* am-InGaZnO<sub>4</sub>, O atom (bonded to 2 In and 1 Ga; 3.04 Å from the defect) at interstitial H (charge +1; as a hydroxyl; nearest metals In at 2.6 Å, Ga at 2.7 Å, Zn at 2.7 Å, Zn at 2.8 Å and Ga at 3.0 Å): HSE06 on r²SCAN geometries (remark: such values missed their lab check; a learned potential made the glass; the sign means little, as η is near 1) NQCC C_Q for ¹⁷O -3.82 MHz